Computed values

orthorhombic intermetallic CaPdIn2(010) surface [Cmcm], Ca termination above 2 In by r²SCAN => vacuum work function 3.04 eV
gamma-Ti3O5(001) surface, half a layer of Ti termination above O, O, Ti and O by r²SCAN => vacuum work function 3.83 eV
monoclinic cerium thulium sulfide (Ce4Tm11S22) [C2/m], (100) facet, S termination above Tm and S by r²SCAN => vacuum work function 3.80 eV
orthorhombic F1 La5 N4(011) surface [Immm], F termination above La by r²SCAN => vacuum work function 1.28 eV
monoclinic silver nickel rhodium fluoride (Ag2NiRhF8) [P2/m], (10-1) facet, 2 F termination above 2 F and Ag2NiRh by r²SCAN => vacuum work function 6.96 eV
cubic tantalum nickel silicide (Ta3Ni2Si) [Fd-3m], (110) facet, Ni termination above 2 Ta by r²SCAN => vacuum work function 4.07 eV
cubic intermetallic NiHg4(211) surface [Im-3m], NiHg2 termination above 2 Hg by r²SCAN => vacuum work function 4.29 eV
monoclinic bismuth aluminum sulfide (BiAlS2) [C2/c], (20-1) facet, S termination above Al by r²SCAN => vacuum work function 5.47 eV